First-principles data

* FeMoN2 [P63/mmc]: HSE06 hybrid DFT calculated least direct gap 1.53 eV
* YAu₂Zn₅ [Immm]: r2SCAN meta-GGA (remark: metallic, and in good metals electrons carry most of the heat) bulk over shear modulus 3.26, longitudinal sound speed 3.80 km/s, transverse sound speed 1.77 km/s, mean sound speed 2.00 km/s, Debye temperature 228 K, minimum lattice thermal conductivity 0.60 W/(m K)
* LaScPd₅Si₂ [P4/mmm]: r2SCAN meta-GGA electrons per atom (filled shells, Pd 4d) 9.3, band centre from the Fermi level (filled shells, Pd 4d) -3.56 eV, electrons per atom (filled shells, Si 3p) 3.0, band centre from the Fermi level (filled shells, Si 3p) -3.85 eV
* TiTa [P2₁/m]: r2SCAN meta-GGA states at the Fermi level per eV per atom of its element (Ti 3d) 1.10, states at the Fermi level per eV per atom of its element (Ta 5d) 0.87
* SrPaO₂N [I4/mcm]: r2SCAN meta-GGA electrons per atom (filled shells, N 2p) 4.0, band centre from the valence band top (filled shells, N 2p) -1.99 eV
* Sr2MgIr3Ga4 [P-4m2]: r2SCAN meta-GGA interband ε2 (0.5 eV) 95, interband ε2 (0.75 eV) 61, interband ε2 (1 eV) 36, interband ε2 (1.25 eV) 25, interband ε2 (1.5 eV) 24, interband ε2 (2 eV) 17
* CsPb(BF₄)₃ [Cm]: r2SCAN meta-GGA electron mass (at 5° from the normal to the ab plane) 13 m_e, electron mass (across that direction) 3.0 m_e
* HfZrC₂ [P4/mmm]: r2SCAN meta-GGA colour CIELAB (L*) 72, colour CIELAB (a*) 1, colour CIELAB (b*) 5, colour CIELAB (C*) 5
* Na₂CaGeCl₆ [R3]: r2SCAN+rVV10 volume 25.2 Å³ per atom
* RuAl₃ [Cmcm]: r2SCAN meta-GGA colour CIELAB (L*) 72, colour CIELAB (a*) 1, colour CIELAB (b*) -1, colour CIELAB (C*) 2
* C₁₅H₉BrClF₄IO₃ [P-1]: r2SCAN+rVV10 nearest neighbours (H–Cl) 2.05 Å, nearest neighbours (C–I) 2.12 Å
* TiNbPd₆ [P4/mmm]: r2SCAN meta-GGA field gradient Vzz (Ti) -1.23 ×10²¹ V/m², field gradient's asymmetry (Ti) 0.00, quadrupole coupling size (Ti) 7.35 MHz, highest NQR line (Ti) 1.57 MHz, field gradient Vzz (Nb) 0.75 ×10²¹ V/m², field gradient's asymmetry (Nb) 0.00
* Hf₄Al₃ [P6/mmm]: r2SCAN meta-GGA resistivity times mean free path along worst axis 33.7 ×10⁻¹⁶ Ω m²
* ZrTiPdAu [P4mm]: r2SCAN meta-GGA resistivity times mean free path along worst axis 26.0 ×10⁻¹⁶ Ω m²
* Ca2Eu2P2O [I4/mmm]: HSE06 hybrid DFT calculated least direct gap 0.71 eV
* Sr₂Zn₃Ga₂ [C2/m]: r2SCAN meta-GGA unscreened plasma energy of free electrons 4.04 eV, least unscreened plasma energy over polarisations 2.55 eV, lowest plasmon 10.91 eV, plasmonic quality −ε1/ε2 at 633 nm 0.50, sunlight absorbed by an opaque piece 41 %, daylight through a 10 nm film 38 %
* Au₆GaGe [P-1]: r2SCAN meta-GGA formation energy 0.01 eV per atom
* MnF5 [Pnma]: r2SCAN+U+rVV10 electron density of states mass 4.4 m_e, effective density of conduction states at 300 K 2.3e+20 per cm³, distance to the next conduction band of its spin 0.00 eV, distance to the conduction bottom of the other spin 2.14 eV, hole mass 4.0 m_e, hole density of states mass 3.6 m_e
* LiAg3Ir2O6 [C2/m]: r2SCAN meta-GGA mean Bader charge (Li) 0.91 e, mean Bader charge (Ag) 0.51 e, mean Bader charge (Ir) 1.78 e, mean Bader charge (O) -1.00 e
* C₇H₁₂N₄O₃S [P2₁]: r2SCAN+rVV10 electron effective mass 2.00 electron masses
* UV₃O₁₀ [P-1]: r2SCAN+U elastic constant (C24) 0.3 GPa, elastic constant (C25) 1.0 GPa, elastic constant (C26) -10.2 GPa, elastic constant (C34) -1.3 GPa, elastic constant (C35) -1.6 GPa, elastic constant (C36) 16.8 GPa
* C4H9Li2MoNO9 [C2/m]: r2SCAN+U+rVV10 nearest neighbours (O–H) 0.97 Å, nearest neighbours (N–H) 1.02 Å, nearest neighbours (C–H) 1.09 Å, nearest neighbours (C–O) 1.24 Å, nearest neighbours (Mo–O) 1.74 Å, nearest neighbours (Li–O) 2.07 Å
* Ce₂Ta₂O₇Cl₂ [C2/m]: r2SCAN+U electron effective mass 2.80 electron masses
* VFe₉Al₂ [P4/mmm]: r2SCAN meta-GGA interband ε2 (3 eV) 15, interband ε2 (5 eV) 6.1